First-principles data

[r2SCAN+rVV10] 62SiO2·21.1ZnO·9.4B2O3·7.6Al2O3 glass (remark: a learned potential made the glass): constant-volume specific heat (harmonic approximation, 100 K) = 0.270 J/(g K), constant-volume specific heat (harmonic approximation, 150 K) = 0.407 J/(g K), constant-volume specific heat (harmonic approximation, 200 K) = 0.521 J/(g K), constant-volume specific heat (harmonic approximation, 250 K) = 0.617 J/(g K), constant-volume specific heat (harmonic approximation, 300 K) = 0.697 J/(g K), constant-volume specific heat (harmonic approximation, 400 K) = 0.818 J/(g K)